We ran DFT-r2SCAN on Zr4TlC3(10-10) surface (space group P63/mmc) and found that its specific surface energy is 1.9 J/m^2. When Hf3SiO(131) surface (space group Cmcm) is calculated with r²SCAN+rVV10, the specific surface energy is 2.2 J/m^2. When LiNi3Ga4(111) surface (space group Im-3m) (spin polarisation off) is calculated with DFT-r2SCAN, the specific surface energy is 1.1 J/m^2. When ordered Ge0.5Si0.5S2(001) surface (space group I-4) is calculated with r²SCAN+rVV10, the specific surface energy is 0.7 J/m^2. When SrCaSn(102) surface (space group Pnma) is calculated with r²SCAN+rVV10, the specific surface energy is 0.8 J/m^2. When Ta6C3N(11-26) surface (space group R3) is calculated with DFT-r2SCAN, the specific surface energy is 2.9 J/m^2. We ran r²SCAN+rVV10 on ordered In0.2Al0.8Sb(110) surface (space group Imm2) and found that its specific surface energy is 0.8 J/m^2. When Ca2Cu2Si(010) surface (space group C2/c) is calculated with DFT-r2SCAN, the specific surface energy is 0.9 J/m^2.